DFT results

| compound | space group | method | plasma frequency [eV] | rms Fermi velocity [×10⁵ m/s] | resistivity times mean free path [×10⁻¹⁶ Ω m²] | lowest plasma frequency [eV] | highest plasma frequency [eV] | resistivity times mean free path along best axis [×10⁻¹⁶ Ω m²] |
|---|---|---|---|---|---|---|---|---|
| Ta7P4 (tantalum phosphide) | C2/m, monoclinic | r²SCAN | 2.63 | 2.96 | 22.6 | 2.50 | 2.89 | 19.5 |
| NiCu3Au4 | Pmmm | r²SCAN | 6.59 | 7.86 | 9.42 | 6.49 | 6.72 | 9.09 |
| intermetallic Sc5MgPt6 | Immm, orthorhombic | r²SCAN | 5.76 | 6.64 | 10.4 | 5.34 | 6.52 | 8.62 |
| intermetallic ZrPd4Au3 | I4/mmm, tetragonal | r²SCAN | 3.52 | 4.15 | 18.6 | 3.31 | 3.61 | 15.9 |
| intermetallic CaLa2Mg | Immm, orthorhombic | r²SCAN | 2.86 | 3.56 | 22.9 | 2.48 | 3.46 | 17.1 |
| LaY2Rh3 | P-3m1 | r²SCAN | 3.73 | 4.32 | 17.6 | 3.72 | 3.76 | 17.3 |
| intermetallic Sc2FeRh | P4/mmm, tetragonal | r²SCAN | 4.47 | 3.91 | 11.1 | 4.32 | 4.75 | 10.4 |
| intermetallic Mg2NiGa8 | P4/mmm, tetragonal | r²SCAN | 7.28 | 10.1 | 10.0 | 6.52 | 7.63 | 9.33 |
| Hf4Zn3In | Pmmm | r²SCAN | 3.64 | 3.88 | 15.6 | 3.14 | 3.86 | 13.7 |
| intermetallic Ba4Sr3Zn | P4/mmm, tetragonal | r²SCAN | 2.01 | 3.50 | 46.4 | 0.94 | 2.37 | 33.8 |
| B2SiTi5 | I4/mcm, tetragonal | r²SCAN | 2.35 | 2.09 | 20.9 | 2.35 | 2.36 | 19.0 |
| CaNb4O6 | P4/mmm | r²SCAN | 3.39 | 5.22 | 23.0 | 3.19 | 3.48 | 22.8 |